Calculated properties

Formula & Space group & System & Method & Remark & Result \\
\hline
orthorhombic N2 O1 Si2 & Cmc21, No. 36 & nearest-neighbor V_O–V_O pair, defect charge of 0 & r2SCAN & the vacancy's electrons may be shared out unevenly & average Bader charge of 2 Si atoms 1.8 Å from the defect center 2.29 e; average Bader charge of 2 N atoms 2.0 Å from the defect center -2.29 e; average Bader charge of 2 Si atoms 2.1 Å from the defect center 2.29 e; average Bader charge of 2 N atoms 2.6 Å from the defect center -2.30 e; Bader charge of one N atom 3.1 Å from the defect center -2.30 e; Bader charge of one N atom 3.2 Å from the defect center -2.30 e \\
β-Si3N4 & - & Bi_Si, defect charge of -1 & r2SCAN & - & Bader charge of one Si atom 3.7 Å from the defect center 3.07 e; Bader charge of one N atom 3.8 Å from the defect center -2.31 e; Bader charge of one Si atom 3.8 Å from the defect center 3.07 e; Bader charge of one N atom 5.3 Å from the defect center -2.32 e \\
α-cristobalite SiO2(101) with 4.9 single silanols per nm² & - & surface Si atom (bonded to 3 O, and to O of the adsorbate; 1.4 Å below the adsorbate-free surface's top heavy atom) beside the adsorbed product of the step OH* + MeSO3H → O3SMe* + H2O, coverage 0.61 per nm² & r²SCAN on r²SCAN+rVV10 geometries & the product may have lower forms & Bader charge on Si in the ground state 3.23 e; Bader atomic charge q(Si) in the core-hole final state, hole charge counted 3.50 e \\
Ti2AlC & P63/mmc & interstitial Si & r2SCAN & - & Bader charge on Si -2.63 e; atomic magnetic moment of silicon 0.0 Bohr magnetons; V_rel 7.4 Å3; shortest Si-Al interatomic distance 2.35 angstrom; shortest Si-Ti interatomic distance 2.81 angstrom \\
clean (100) surface of silicon with p(2×2) ordering of buckled dimers & - & surface Si atom (bonded to 3 Si, and to Co of the adsorbate; 0.3 Å below the adsorbate-free surface's top heavy atom) beside intact adsorbed Co(CO)3(NO), at a coverage of 0.85/nm² & r²SCAN on r²SCAN+rVV10 geometries & - & Bader charge on Si in the ground state 0.11 e; Bader atomic charge q(Si) in the core-hole final state, hole charge counted -1.18 e \\
adsorbate-free W (110) facet & - & Si atom (bonded to 2 H and N, and to 2 W of the surface; one of 2 alike) of intact adsorbed trisilylamine, at a coverage of 0.88/nm² & r²SCAN on r²SCAN+rVV10 geometries & partly dissociated, with a bond stretched by over 18%; at best metastable, as a reacted form is lower & Bader charge on Si in the ground state 1.95 e; Bader atomic charge q(Si) in the core-hole final state, hole charge counted 1.02 e; number of electrons gained by the adsorbate on core-hole formation from Bader analysis, which overestimates the charge transfer 1.25 \\
4H-SiC & P63mc, No. 186 & nearest-neighbor P_Si–V_Si pair, 4H polytype, charge -3, on the Si site with 4 C at 1.88 to 1.89 Å and the Si site with 4 C at 1.89 to 1.90 Å & r2SCAN & - & average Bader charge of 2 Si atoms 3.4 Å from the defect center 2.75 e; Bader charge of one C atom 3.4 Å from the defect center -2.63 e; average Bader charge of 2 Si atoms 4.0 Å from the defect center 2.75 e \\
clean (110) surface of InP & - & Si atom (in C3H9Si; bonded to 3 C, and to P of the surface) of the adsorbed product of the step SiMe3(NMe2) → SiMe3* + NMe2*, at a coverage of 0.68/nm² & r²SCAN on r²SCAN+rVV10 geometries & the product may have lower forms & Bader charge on Si in the ground state 2.65 e; Bader atomic charge q(Si) in the core-hole final state, hole charge counted 1.42 e; number of electrons gained by the adsorbate on core-hole formation from Bader analysis, which overestimates the charge transfer 0.89 \\
bare NiSi(010), in the setting Pnma, whose b is the shortest axis & - & surface Si atom (bonded to H, 4 Ni and Si, and to Al of the adsorbate; 0.1 Å below the adsorbate-free surface's top heavy atom) beside intact adsorbed AlH3(NMe3), coverage 0.89 per nm² & r²SCAN on r²SCAN+rVV10 geometries & the thin slab distorts; the surface is metastable, as it has a lower form; at best metastable, as a reacted form is lower & Bader charge on Si in the ground state 0.61 e; Bader atomic charge q(Si) in the core-hole final state, hole charge counted -0.29 e \\
cubic Y2O3 & Ia-3 & Si on Y's site next to interstitial O, charge +1, on the Y site with 6 O at 2.25 to 2.33 Å, atom: Si with 4 O at 1.65 to 1.75 Å, part of the defect & r2SCAN & - & ground-state Bader charge of Si 3.15 e \\
cubic C1 Ta1 & Fm-3m, No. 225 & Si_i & r2SCAN & - & Bader charge on Si 2.58 e; atomic magnetic moment of silicon 0.0 Bohr magnetons; V_rel 17.2 Å3; shortest Si-C interatomic distance 1.85 angstrom; shortest Si-Ta interatomic distance 2.35 angstrom \\
clean CoSi2(111) with the surface stacking sequence Si/Co/Si & - & surface Si atom (bonded to 3 Co and 2 Si, and to O of the adsorbate; level with the adsorbate-free surface's top heavy atom) beside intact adsorbed COS, at a coverage of 0.91/nm² & r²SCAN on r²SCAN+rVV10 geometries & at best metastable, as a reacted form is lower & Bader charge on Si in the ground state 1.15 e; Bader atomic charge q(Si) in the core-hole final state, hole charge counted 0.30 e \\
monoclinic HfO2 & P21/c, No. 14 & nearest-neighbor N_O–Si_Hf pair, charge +3, on the O site with 3 Hf at 2.04 to 2.14 Å, atom: Si with 4 O at 1.71 to 1.80 Å and 1 N at 1.82 Å, part of the defect & r2SCAN & - & ground-state Bader charge of Si 3.16 e \\
clean (110) surface of RuAl & - & Si atom (in ClSi; bonded to Cl, and to 2 Ru of the surface) of reacted SiH2Cl2 (split into ClSi (on Ru), 2 × H (on Ru) and Cl (on Al and Ru)), at a coverage of 1.00/nm² & r²SCAN on r²SCAN+rVV10 geometries & other products may be lower & Bader charge on Si in the ground state 1.20 e; Bader atomic charge q(Si) in the core-hole final state, hole charge counted 0.23 e; number of electrons gained by the adsorbate on core-hole formation from Bader analysis, which overestimates the charge transfer 1.74 \\
monoclinic ZrO2 & P21/c, No. 14 & nearest-neighbor Si_Zr–H_i pair, charge -1, atom: Si with 1 H at 1.40 Å and 3 O at 1.63 to 1.66 Å, part of the defect & r2SCAN & - & ground-state Bader charge of Si 3.03 e \\
tetragonal Ta & P42/mnm, No. 136 & interstitial silicon (Si_i) diffusion & r2SCAN & - & Bader charge of Si in the lowest-energy configuration -1.39 e; m_Si, lowest-energy state 0.0 Bohr magnetons; defect relaxation volume in the ground state 15.2 Å3; shortest Si–Ta interatomic distance in the most stable configuration 2.49 angstrom \\
clean α-Al2O3(0001) & - & Si atom (in Cl5Si2; bonded to 3 Cl and Si) of reacted Si2Cl6 (split into Cl5Si2 (on Al and O) and Cl (on Al)), at a coverage of 0.73/nm² & r²SCAN on r²SCAN+rVV10 geometries & other products may be lower & Bader charge on Si in the ground state 1.92 e; Bader atomic charge q(Si) in the core-hole final state, hole charge counted 1.29 e; number of electrons gained by the adsorbate on core-hole formation from Bader analysis, which overestimates the charge transfer 0.18 \\
cubic C1 Ti1 & Fm-3m, No. 225 & silicon diffusion by exchange with a vacancy, occupying the C lattice site, associated with a missing C atom & r2SCAN & - & Bader atomic charge of silicon in the transition-state configuration -0.05 e; magnetic moment of Si at the transition state 0.0 Bohr magnetons; relaxation volume ΔV_rel at the transition state 17.7 Å3; minimum Si-C distance at the transition state 1.83 angstrom; minimum Si-Ti distance at the transition state 2.34 angstrom \\
ZrSiO4 & I41/amd & interstitial H, charge +1 & r2SCAN & - & Bader charge of one Si atom 2.5 Å from the defect center 3.18 e; Bader charge of one Zr atom 2.6 Å from the defect center 2.73 e; average Bader charge of 2 O atoms 2.9 Å from the defect center -1.50 e; Bader charge of one Zr atom 2.9 Å from the defect center 2.75 e; Bader charge of one Zr atom 3.0 Å from the defect center 2.75 e; Bader charge of one O atom 3.3 Å from the defect center -1.49 e \\
cubic Al3 Sc1 & Pm-3m, No. 221 & Si substituting for Al at the (111) antiphase boundary, R = 1/2[1-10] & r²SCAN (VASP) & - & QTAIM charge of Si in the site adjacent to the fault plane -1.6 e; distance from Si on the site closest to the fault plane to its nearest Al neighbor 2.754 angstrom; distance of the Si atom from its nominal position when occupying the site nearest the fault plane 0.04 angstrom; silicon Bader net charge away from the fault (bulk-like site) -1.6 e; shortest Si–Sc bond length far from the fault 2.817 angstrom; off-center displacement of Si far from the fault 0.00 angstrom \\
bare C54-TiSi2(001) & - & surface Si atom (bonded to Si and 4 Ti, and to Hf of the adsorbate; 0.2 Å above the adsorbate-free surface's top heavy atom) beside intact adsorbed HfCp(NMe2)3, coverage 0.64 per nm² & r²SCAN on r²SCAN+rVV10 geometries & the thin slab distorts; the surface is metastable, as it has a lower form; partly dissociated, with a bond stretched by over 18% & Bader charge on Si in the ground state -0.73 e; Bader atomic charge q(Si) in the core-hole final state, hole charge counted -1.15 e \\
bare TiN(100) & - & Si atom (bonded to H and 3 Cl, and to N of the surface) of intact adsorbed SiHCl3, coverage 0.86 per nm² & r²SCAN on r²SCAN+rVV10 geometries & at best metastable, as a reacted form is lower & Bader charge on Si in the ground state 2.79 e; Bader atomic charge q(Si) in the core-hole final state, hole charge counted 1.79 e; number of electrons gained by the adsorbate on core-hole formation from Bader analysis, which overestimates the charge transfer 1.21 \\
Si at an W site in a-WN & - & avg. over sites & r2SCAN & a learned potential made the glass & Bader charge on the Si atom 2.09 e; V_Bader(Si) 7.6 Å3; on-site magnetic moment of Si 0.0 Bohr magnetons; distance between Si and the closest atom 1.76 angstrom \\
zinc-blende SiGe & F-43m & vacancy of Si next to interstitial H, an ordered alloy, charge -3, atom: Si with 4 Ge at 2.40 to 2.42 Å, 3.8 Å from the defect & r2SCAN & leaves out electrons in basins with no nucleus & ground-state Bader charge of Si 0.32 e; Δq_Bader(Si) relative to the pristine bulk -0.03 e \\
bare amorphous InGaZnO4 & - & Si atom (bonded to 4 F, and to 2 O of the surface) of intact adsorbed SiF4, coverage 0.86 per nm² & r²SCAN on r²SCAN+rVV10 geometries & one small patch, and a learned potential made the glass & Bader charge on Si in the ground state 3.28 e; Bader atomic charge q(Si) in the core-hole final state, hole charge counted 3.47 e; number of electrons gained by the adsorbate on core-hole formation from Bader analysis, which overestimates the charge transfer 0.44 \\
cubic Mo & Im-3m, No. 229 & Mo-site Si at the energy barrier top for 1/2[11-1] shear on (112) & r2SCAN & - & QTAIM charge of Si in the site adjacent to the fault plane -0.60 e; shortest interatomic distance from Si at the site adjacent to the fault plane (closest site) 2.599 angstrom; silicon Bader net charge away from the fault (bulk-like site) -0.57 e; distance between Si and its closest neighboring atom, far from the fault 2.729 angstrom; relaxation volume Ω_rel in the bulk-like region distant from the fault -3.4 Å3 \\
clean (100) surface of MgO & - & Si atom (bonded to 3 Cl and Si) of intact adsorbed Si2Cl6, at a coverage of 0.71/nm² & r²SCAN on r²SCAN+rVV10 geometries & a bond of the surface opens & Bader charge on Si in the ground state 1.97 e; Bader atomic charge q(Si) in the core-hole final state, hole charge counted 1.33 e; number of electrons gained by the adsorbate on core-hole formation from Bader analysis, which overestimates the charge transfer 0.13 \\
gaseous dichlorodimethylsilane (SiMe2Cl2) & - & Si atom (bonded to 2 C and 2 Cl), isolated molecular species & r²SCAN on r²SCAN+rVV10 geometries & - & Bader charge on Si in the ground state 2.83 e; Bader atomic charge q(Si) in the core-hole final state, hole charge counted 2.00 e \\
bare Al(111) & - & Si atom (in ClH2Si; bonded to 2 H and Cl, and to Al of the surface) of reacted SiH2Cl2 (split into ClH2Si (on Al) and Cl (on Al)), coverage 0.91 per nm² & r²SCAN on r²SCAN+rVV10 geometries & other products may be lower & Bader charge on Si in the ground state 1.36 e; Bader atomic charge q(Si) in the core-hole final state, hole charge counted 0.85 e; number of electrons gained by the adsorbate on core-hole formation from Bader analysis, which overestimates the charge transfer 0.62 \\